Task: estimate the SevenNet-0 (machine-learned potential) result for InSc₂YN₄ (space group Pmm2) (+1.6% (001) biaxial strain).
Answer: strain energy per atom 6.922 meV per atom and average in-plane stress (σxx + σyy)/2 (tensile > 0) 5.402 GPa

In experiments on unstrained Cu2Cd (MgNi2 type (C36), P63/mmc), a = 5.011, c = 16.21 Å.
Q: What does DFT (PBEsol) give for Cu2Cd (space group P63/mmc) (+2% uniaxial strain along [11-20])?
A: The cell parameter a is 4.961 angstrom, the c is 15.79 angstrom, the crystallographic density Dx is 9.319 g/cm^3, the mean distance to the closest neighbouring atom is 2.574 angstrom, the minimum first-shell distance around Cu is 2.445 angstrom and the maximum distance from Cu to its first-shell neighbors is 2.940 angstrom.